Computed values

According to transition-state theory on rev-vdW-DF2//r2SCAN+rVV10, the etch step (*Si)2(*SiCl)SiCl + HF(g) → (*Si)2SiClF + *SiHCl (HF breaking the Si-Si dimer bond) on dimerized Si(100)-(2×1) with one terminal Si-Cl bond per dimer atom (lateral cell size: 1.18 nm²) (remark: r2SCAN+rVV10 missed its lab check on barriers) has a log10 of the forward rate per vacant site (s⁻¹) from the gas at a reactant partial pressure of 1 Torr and 25 °C of -20.0, a log10 of the forward rate per vacant site (s⁻¹) from the gas at a reactant partial pressure of 1 Torr and 250 °C of -10.1, a log10 of the forward rate per vacant site (s⁻¹) from the gas at a reactant partial pressure of 1 Torr and 600 °C of -4.7 and a log10 of the rate constant in s⁻¹ for reaction from the adsorbed state at 25 °C of -13.4.
At the a collision-limit estimate on PBE0-D3(BJ) level, the gas-phase reaction [InF3]2 → 2 InF3 (remark: not checked against measurements) shows a maximum possible log10 k∞ at 200 °C, k∞ in s⁻¹ of -2.5, a maximum possible log10 k∞ at 300 °C, k∞ in s⁻¹ of 1.1 and a maximum possible log10 k∞ at 400 °C, k∞ in s⁻¹ of 3.7.
At the r2SCAN+rVV10 level, the reaction O-H* + (O)2Hf(C5H5)(NMe2)* → (O)3Hf(C5H5)* + HNMe2 (later ligand exchange; following O-H* + HfCp(NMe2)3 → O-Hf(C5H5)(NMe2)2* + HNMe2 and then O-H* + O-Hf(C5H5)(NMe2)2* → (O)2Hf(C5H5)(NMe2)* + HNMe2; the grafted Hf is bonded to three O of the surface) on hydroxylated monoclinic HfO2(-111), with 2.3 terminal OH and 2.3 bridging OH per nm² (1.31 nm² cell) shows a d(H–N) at the TS (bond formed) of 1.44 angstrom, a TS bond length of the O–H bond that is cleaved of 1.16 angstrom, a TS bond length of the shorter of the two Hf–N bonds that are cleaved of 2.42 angstrom, a TS bond length of the longer of the two Hf–N bonds that are cleaved of 3.23 angstrom and a lower bound on the TS imaginary frequency of 808 cm^-1.
At the LAK ΔSCF on r2SCAN geometries level, an O atom (of a hydroxyl; neighbours Zn at 1.96 Å (which has 3 O), In at 2.08 Å (6 O); H at 0.970 Å; 0.97 Å from the defect) at an O vacancy holding two H (charge +2; as one H on metal and a hydroxyl; the missing O was bonded to 3 In and 1 Zn; nearest metals In at 2.0 Å, Zn at 2.1 Å, In at 2.3 Å, In at 2.7 Å and Ga at 3.1 Å) in amorphous phase of In-Ga-Zn-O with 4:2:3 cation stoichiometry (remark: a learned potential made the glass; without the cell's charged background, about 0.2 eV higher per unit of positive charge) shows an O 1s XPS binding energy shift vs. the mean over O atoms in the defect-free film of 1.36 eV.